| formula | space group | case | functional | remark | result |
|---|---|---|---|---|---|
| cubic BaCa₃Pd | Pm3̄m, cubic | neutral Va_Ba center, 40-atom supercell | r²SCAN | - | mean outward shift of the defect site's first shell of neighbours -0.075 Å; largest shift of a host atom 0.075 Å |
| CdHgZnS3 | Pmm2 | neutral Cd-on-Zn antisite (site 1 of 2), 24-atom cell | r²SCAN | - | mean outward shift of the defect site's first shell of neighbours 0.157 Å; largest shift of a host atom 0.165 Å |
| Ge4Si9C | Cm | neutral Si vacancy (site 9 of 9), 28-atom cell | PBEsol | - | mean outward shift of the defect site's first shell of neighbours -0.250 Å; largest shift of a host atom 0.532 Å |
| tetragonal Mg₆CdZnS₈ | P4/mmm, tetragonal | neutral Cd_Mg center (site 1 of 3), 32-atom supercell | r²SCAN | - | mean outward shift of the defect site's first shell of neighbours 0.053 Å; largest shift of a host atom 0.061 Å |
| tetragonal YPtZnAl₂ | I4mm, tetragonal | neutral Al_Pt center, 25-atom supercell | r²SCAN | - | mean outward shift of the defect site's first shell of neighbours 0.035 Å; largest shift of a host atom 0.087 Å |
| monoclinic InGaAl₃N₅ | Cm, monoclinic | neutral Va_Al center (site 2 of 3), 30-atom supercell | r²SCAN | - | mean outward shift of the defect site's first shell of neighbours 0.257 Å; largest shift of a host atom 0.304 Å |
| rhombohedral ScGaN₂ | R3̄m, rhombohedral | neutral Ga_Sc center, 28-atom supercell | r²SCAN | - | mean outward shift of the defect site's first shell of neighbours -0.055 Å; largest shift of a host atom 0.064 Å |
| NiCu2Al2 | R3m | neutral Al vacancy (next to 6 Al and 6 Cu), 35-atom cell | r²SCAN | - | mean outward shift of the defect site's first shell of neighbours -0.016 Å; largest shift of a host atom 0.057 Å |
| tetragonal RuPt₄Cu₂Al | P4/mmm, tetragonal | neutral Al_Cu center (next to 8 Pt and 4 Ru), 32-atom supercell | r²SCAN | - | mean outward shift of the defect site's first shell of neighbours 0.006 Å; largest shift of a host atom 0.008 Å |
| cubic platinum ditelluride (PtTe₂) | Pa3̄, cubic | neutral Va_Te center, 24-atom supercell | r²SCAN | - | mean outward shift of the defect site's first shell of neighbours 0.143 Å; largest shift of a host atom 0.229 Å |
| monoclinic Cd₅ZnS₅Te | Cm, monoclinic | neutral Va_S center (site 3 of 5), 36-atom supercell | r²SCAN | - | mean outward shift of the defect site's first shell of neighbours -0.321 Å; largest shift of a host atom 0.611 Å |
| triclinic InGa₂TeSe₂ | P1, triclinic | neutral Va_In center (next to 1 Ga and 3 Se), 36-atom supercell | r²SCAN+D3(BJ) | - | mean outward shift of the defect site's first shell of neighbours 0.350 Å; largest shift of a host atom 1.694 Å |
| orthorhombic MgZn₃O₄ | Cmmm, orthorhombic | neutral Va_O center (next to 1 Mg and 5 Zn), 32-atom supercell | HSE06 | - | mean outward shift of the defect site's first shell of neighbours -0.062 Å; largest shift of a host atom 0.249 Å |
| hexagonal MnCo₃ | P6̄m2, hexagonal | neutral Va_Mn center, 36-atom supercell | PBEsol | doubtful | mean outward shift of the defect site's first shell of neighbours -0.018 Å; largest shift of a host atom 0.034 Å |
| orthorhombic Y₂PtSi | Amm2, orthorhombic | neutral Va_Si center, 24-atom supercell | r²SCAN | doubtful: the result may have an error that comes from the set-up or the analysis | mean outward shift of the defect site's first shell of neighbours 0.066 Å |
| triclinic In₇GaP₃As₅ | P1, triclinic | neutral Ga_As center (site 4 of 5), 32-atom supercell | r²SCAN | - | mean outward shift of the defect site's first shell of neighbours -0.008 Å; largest shift of a host atom 0.087 Å |
| monoclinic Zr₁₀IrSb₅ | C2, monoclinic | neutral Ir_Zr center (15-fold site), 32-atom supercell | r²SCAN | - | mean outward shift of the defect site's first shell of neighbours -0.021 Å; largest shift of a host atom 0.203 Å |
| rhombohedral TiCrC | R3m, rhombohedral | neutral Va_C center, 36-atom supercell | r²SCAN | - | mean outward shift of the defect site's first shell of neighbours -0.094 Å; largest shift of a host atom 0.209 Å |
| half-Heusler MgCuSb | F4̄3m, cubic | neutral Va_Mg center, 24-atom supercell | r²SCAN | - | mean outward shift of the defect site's first shell of neighbours -0.061 Å; largest shift of a host atom 0.061 Å |
| tetragonal CaMnSb₂ | P4/nmm, tetragonal | neutral Mn_Sb center (4-fold site), 32-atom supercell | r²SCAN | not the ground state | mean outward shift of the defect site's first shell of neighbours -0.249 Å; largest shift of a host atom 0.252 Å |
| trigonal CaMg₈Y₃ | P3m1, trigonal | neutral Va_Y center (next to 3 Ca, 12 Mg and 1 Y), 36-atom supercell | r²SCAN | - | mean outward shift of the defect site's first shell of neighbours 0.030 Å; largest shift of a host atom 0.127 Å |
| Sr3Pt4Al4 | I-42m | neutral Al-on-Pt antisite, 33-atom cell | r²SCAN | - | mean outward shift of the defect site's first shell of neighbours 0.085 Å; largest shift of a host atom 0.195 Å |
| ScGa2Al3N6 | P3m1 | neutral N vacancy (site 2 of 6), 36-atom cell | r²SCAN | - | mean outward shift of the defect site's first shell of neighbours -0.073 Å; largest shift of a host atom 0.092 Å |
| hexagonal HfSe | P6₃/mmc, hexagonal | neutral Va_Se center, 36-atom supercell | r²SCAN | - | mean outward shift of the defect site's first shell of neighbours -0.060 Å; largest shift of a host atom 0.113 Å |
| NiAu5Cu6 | Cmmm | neutral Au vacancy (site 2 of 3), 36-atom cell | r²SCAN | - | mean outward shift of the defect site's first shell of neighbours -0.081 Å; largest shift of a host atom 0.213 Å |
| tetragonal Ca₄Ag₃Bi₈ | P4̄m2, tetragonal | neutral Va_Ag center (site 3 of 3), 30-atom supercell | PBEsol | - | mean outward shift of the defect site's first shell of neighbours -0.232 Å; largest shift of a host atom 0.692 Å |
| Sn3PS4F3 | R3 | neutral Sn-on-S antisite (site 2 of 2), 33-atom cell | PBEsol | - | mean outward shift of the defect site's first shell of neighbours -0.268 Å; largest shift of a host atom 1.465 Å |
| tetragonal ScFeAl₂ | P4/mmm, tetragonal | neutral Sc_Al center, 32-atom supercell | PBEsol | - | mean outward shift of the defect site's first shell of neighbours 0.040 Å; largest shift of a host atom 0.085 Å |
| tetragonal Mg₂Rh₄SnGe | P4/mmm, tetragonal | neutral Mg_Sn center, 32-atom supercell | r²SCAN | - | mean outward shift of the defect site's first shell of neighbours -0.006 Å; largest shift of a host atom 0.045 Å |
| trigonal Sn₄Ge₁₁Si | P3m1, trigonal | neutral Va_Ge center (site 6 of 11), 48-atom supercell | r²SCAN | - | mean outward shift of the defect site's first shell of neighbours -0.237 Å; largest shift of a host atom 0.310 Å |
| tetragonal TiRhAl₅ | P4/mmm, tetragonal | neutral Va_Al center (12-fold site), 28-atom supercell | r²SCAN | - | mean outward shift of the defect site's first shell of neighbours -0.022 Å; largest shift of a host atom 0.099 Å |
| Ga6Ge5 | R-3c | neutral Ge-on-Ga antisite, 44-atom cell | r²SCAN | - | mean outward shift of the defect site's first shell of neighbours 0.020 Å; largest shift of a host atom 0.136 Å |